Computed values

non-spin-polarized r2SCAN+rVV10//rev-vdW-DF2 predicts that Rh(100): cyclo[CH(O)CH2CH2CHCHCH2CH2CH]* → cyclo[CCH(O)CH2CH2CHCHCH2CH2]* + H* (remark: the same calculation in rev-vdW-DF2 missed its lab check; these minima needn't be the lowest) has a forward activation energy from the local minimum immediately preceding the transition state of 0.068 eV and a reverse reaction barrier, Eb,rev, from the minimum reached by downhill relaxation from the TS to the product side of 0.767 eV.
non-spin-polarized r2SCAN+rVV10//rev-vdW-DF2 predicts that the reaction AlH2(N(CH3)2)* → AlH2* + N(CH3)2* on NiAl(100) (remark: the same calculation in rev-vdW-DF2 missed its lab check; these minima needn't be the lowest) has a forward activation energy from the local minimum immediately preceding the transition state of 0.904 eV and a reverse reaction barrier, Eb,rev, from the minimum reached by downhill relaxation from the TS to the product side of 0.451 eV.
non-spin-polarized r2SCAN+rVV10//rev-vdW-DF2 gives the reaction H2O* + O* → 2 OH* on NiSi(010) (remark: the same calculation in rev-vdW-DF2 missed its lab check; these minima needn't be the lowest) a forward activation energy from the local minimum immediately preceding the transition state of 0.117 eV and a reverse reaction barrier, Eb,rev, from the minimum reached by downhill relaxation from the TS to the product side of 0.980 eV.